Simulation summary

## RuIrTaSe$_{6}$ (space group Pmn2$_{1}$, no. 31)
r2SCAN+rVV10 results
formation energy: -0.63 eV per atom